Simulation summary

When YIn(PO4)2 [I-4m2] is calculated with G0W0@r2SCAN (with r2SCAN's spin-orbit coupling added), the smallest direct bandgap in single-shot GW (G₀W₀) with spin–orbit effects is 6.42 eV and the calculated minimum direct gap minus fundamental gap from G0W0 with spin-orbit coupling is 0.00 eV.
We ran DFT-r2SCAN on FePt2Be (114) [I4/mmm] and found that its workfunction is 4.46 eV.
We ran derived from diffusion Monte Carlo on cohesion (with LDA's fixed nodes) and from the RPA on formation and cohesion (on r2SCAN's orbitals) on SbAsSe3 [Pnma] and found that its RPA underestimate of E_coh is 0.05 eV per atom.
When ThS [Fm-3m] is calculated with DFT-r2SCAN, the calculated density is 9.36 g/cm3, the formation energy with respect to competing phases is -126 meV per atom, the cohesive energy E_c is 6.49 eV per atom and the electronic density of states at the Fermi level N(E_F) is 0.63 per eV per atom. Measurements on it find a density of 9.56 g/cm³ (NaCl type, X-ray density, X-ray diffraction) and a cohesive energy of 6.55 eV per atom (heat of atomization).